Calculated properties

Within RPBE//r²SCAN+rVV10, the reaction 1/2 F2(g) → F(surface) on initially bare NiAl(110), after adsorbing 8.7 F per nm² (0.92 nm² cell) (remark: r2SCAN+rVV10 missed its lab check; a rebuilt layer, which a real surface needn't reach) is found to have a ΔE_r averaged over coverage from 0 to this value of -3.81 eV and a mean differential reaction energy over the coverage step from 4.3 per nm² to this coverage of -4.03 eV.